Compound; System; Method; Remark; Isotropic hyperfine parameter a for In-115 [MHz]; ¹¹⁵In hyperfine coupling tensor principal component (smallest in magnitude) [MHz]; Second-strongest principal hyperfine coupling to the indium-115 nucleus [MHz]; Largest-magnitude principal value of the ¹¹⁵In hyperfine tensor [MHz]
amorphous InGaZnO4; "In atom (neighbours O at 2.14, 2.16, 2.24, 2.27, 2.32 and 2.35 Å; nearest metal Zn at 3.15 Å; 3.85 Å from the defect) at an O vacancy (charge +1; the missing O was bonded to 1 In and 3 Ga; nearest metals Ga at 2.0 Å, Ga at 2.3 Å, Ga at 2.4 Å, In at 2.5 Å and Ga at 3.7 Å)"; HSE06 on r2SCAN geometries; "not checked against measurements; a learned potential made the glass; it may ionize in a larger cell; this method's Ga and In couplings were 30 to 70% too small in two measured radicals; the isotropic part lacks core polarization; this form is never the stable one in HSE06"; 86.1; 85.5; 86.0; 87.0